Computed values

[LDA] antipolar orthorhombic (Pbca) HfO2, clamped to the polar phase's (001) plane at 0% biaxial strain, in its own lowest orientation (remark: not checked against measurements): film energy relative to the polar orthorhombic phase (Pca2_1) film = -17.9 meV per formula unit